compound & system & method & remark & pKa at 25 °C \\
\hline
acid dissociation [TaOF2(OH)2(H2O)]⁻ ⇌ [TaOF2(OH)3]²⁻ + H⁺ in aqueous solution & - & DLPNO-CCSD(T)/CBS//B3LYP-D4 plus ωB97M-V/SMD solvation with no outer waters and a literature proton hydration energy & the same calculation in ωB97M-V/SMD missed its lab check; the method's mean absolute error on like measurements is 4.4 log units & 13.2 \\
deprotonation of [Sr(SO4)(H2O)7] in water to give [Sr(SO4)(OH)(H2O)5]⁻, H2O and H⁺ & ligand, in any protonation state: sulfate & PBE0-D3(BJ)/SMD//B3LYP-D4 with no outer waters and a literature proton hydration energy & the same calculation in ωB97M-V/SMD missed its lab check; the method's mean absolute error on like measurements is 4.1 log units & 18.9 \\